Simulation summary

Within PET-OMAD-S+D3(BJ) (machine-learned potential), KRb₂InCl₆ (R3̄, No. 148) is found to have a volume of 29 Å3/atom.
Cu<sub>2</sub>ZnSnS<sub>4</sub> (#121) was studied in PET-OMat-S (machine-learned potential), where its energy difference ΔE with respect to the I-4 phase equals 1.36 meV per atom.
Within HISS, Ca<sub>6</sub>S<sub>5</sub>Se (#12) (at a pressure of 4 GPa) is found to have a calculated minimum direct band gap of 4.342 eV.
LiAgO (#65) was studied in r²SCAN, where its volume equals 12 Å3/atom.